Calculated properties

Calculations on a Te-on-Se substitution in Cu<sub>2</sub>CdSnS<sub>2</sub>Se<sub>2</sub> (Fmm2, orthorhombic) (1 in 8) with HSE12s+SOC yield a calculated highest occupied to lowest unoccupied eigenvalue gap of 0.994 eV.